Zn4SbBr5 in Pmm2, no. 25
functional: r2SCAN+rVV10
magnetic moment: 0.00 μB per atom

Cs2KSbCl6 in Fm-3m, no. 225
functional: r2SCAN+rVV10
magnetic moment: 0.00 μB per atom